Simulation summary

beta-silicon nitride, boron interstitial (B(i)), charge +1 by r²SCAN → minimum boron–nitrogen separation r_min 1.45 Å, radial force constant of the shortest B–N pair 20.1 eV/Å², d(B–N) for the 2nd–3rd nearest N atoms 1.55 Å, B–N stretching force constant for the 2nd to 3rd nearest N atoms 8.3 eV/Å², minimum boron–silicon separation r_min 2.32 Å, radial force constant of the shortest B–Si pair 6.3 eV/Å²
wurtzite aluminum nitride, boron-on-nitrogen substitution (B(N)), charge +4, B relaxed off the site, like an interstitial beside a vacancy by GGA-PBEsol → d(B–N) for the 2 closest N neighboring B or its starting site 1.49 Å, B–N bond-stretching force constant k (2 closest N among the neighbours of B and of its original site) 16.2 eV/Å², d(B–Al) for the 2 closest Al neighboring B or its starting site 2.17 Å, B–Al bond-stretching force constant k (2 closest Al among the neighbours of B and of its original site) 6.9 eV/Å², 3rd shortest B–Al distance, counting neighbors of B and of its unrelaxed position 2.17 Å, B–Al stretching force constant for the 3rd nearest Al among the neighbors of B and of its initial site 8.2 eV/Å²